compound, symmetry, case, method, remark, result
PtB2SiO6, R-3, -, AM05, -, volume 9 Å³ per atom
Ba2Mg6SnSi2, Cm, -, SevenNet-l3i5 (machine-learned potential), -, volume 28 Å³ per atom
Co2Pd3Pt4, C2/m, -, EAM (force field), -, shear modulus (Hill average) 71.58 GPa; Young's modulus (Hill average) 196.9 GPa; Poisson's ratio (Hill average) 0.376; longitudinal speed of sound in a polycrystal 4.723 km/s; transverse speed of sound in a polycrystal 2.109 km/s; elastic Debye temperature 294.2 K
In2Al3P4Sb, Cm, -, PET-MAD-S 1.6 (machine-learned potential), without LO-TO splitting, highest zone-center phonon 423 cm⁻¹
Fe2Co3Pd4, C2/m, -, hybrid DFT (HSE06), -, magnetic moment 1.5 μB per atom
CoNi5, P4/mmm, +1.5% equibiaxial strain in (001), AM05, -, calculated band gap 0.0 eV
AgPAsN, P1, -, DFT-PBEsol, -, volume 17 Å³ per atom
VRuCoGa, P4mm, -, PET-OMat-S (machine-learned potential), -, formation energy -0.3 eV per atom
ZrVS3Se, Pm, uniaxial [010] strain of -1.5%, hybrid DFT (HSE06), doubtful, calculated band gap 0.2 eV
Ru6Cd5P, Immm, -, BEEF-vdW, -, magnetic moment 0.2 μB per atom
Pt5CuAl4, P4/mmm, -, DFT-PBEsol, -, density of states within about 0.2 eV of the Fermi level 0.250 states/eV per atom
GaSiO3, P-31m, -, hybrid DFT (HSE06), -, lattice constant a 4.653 Å; lattice constant c 6.105 Å; density 4.230 g/cm³; mean distance to the nearest neighbour 1.800 Å; shortest distance from Si to its first shell of neighbours 1.773 Å; longest distance from Si to its first shell of neighbours 1.773 Å